{"compound": "pristine Σ9(221) Cu GB", "method": "r2SCAN (on a learned potential's structure, mesh ang: 45)", "E_GB [J/m2]": 0.87}
{"compound": "intergranular boundary parallel to (21-30) in Ru", "method": "PET-MAD (a learned potential)", "E_GB [J/m2]": 1.505, "excess volume [Å]": 0.228}